With vdW-DF2, we obtain for AlMe2Cl adsorbed on the bare NiAl(110) surface (associative (non-dissociative) adsorption at 1.08 nm⁻²) a shortest Al_ads–Ni_surf bond distance of 2.63 Å.